Computed values

Crystal & Symmetry & Theory & Remark & Energy of mixing from HfZr3S8 and HfZr3Se8 in the C222 structure [meV/atom] \\
\hline
ordered Hf$_{0.25}$Zr$_{0.75}$SeS & C2, no. 5 & hybrid DFT (HSE06) & doubtful: it includes the strain energy of another functional's geometry & 18.98 \\
ordered Hf$_{0.25}$Zr$_{0.75}$Se$_{0.5}$S$_{1.5}$ & C2, no. 5 & PET-OMAD-S (machine-learned potential) & doubtful: the cell and its end members may not have kept one structure & 10.97 \\